First-principles data

Calculations on Mn6FeIr in No. 123 with r2SCAN yield a states at the Fermi level of 0.41 per eV per atom.